Simulation summary

Crystal & Space group & System & Theory & Remark & Result \\
\hline
wurtsalt ZrZnN$_2$ & - & Zr interstitial & HSE06 & - & trap level E$_t$ − E$_v$ (0/+1) 2.40 eV; trap depth E$_c$ − E$_t$ (0/+1) 0.81 eV; trap level E$_t$ − E$_v$ (-1/0) 2.56 eV; trap depth E$_c$ − E$_t$ (-1/0) 0.65 eV; trap level E$_t$ − E$_v$ (-2/-1) 2.71 eV; trap depth E$_c$ − E$_t$ (-2/-1) 0.50 eV \\
AgCuHgSiS4 & I-4 & N on S's site & r2SCAN with HSE06 band edges & further charges may be stable & trap level E$_t$ − E$_v$ (-1/0) 0.58 eV; trap depth E$_c$ − E$_t$ (-1/0) 0.88 eV \\